Calculated properties

Crystal  Case  Method  Total net spin on manganese atoms [electrons]  Total net spin on nitrogen atoms [electrons]  Total net spin on oxygen atoms [electrons]  Total net spin on silicon atoms [electrons]
sinoite (disilicon dinitride oxide)  Mn incorporated on the Si sublattice, spin-3/2 center with charge 0 and roughly C1 symmetry  HSE06  2.85  0.00  0.09  0.06